Computed values

According to r2SCAN+D4, Ge5Se6 (space group No. 166) has an average volume per atom of 22.6 Å3/atom.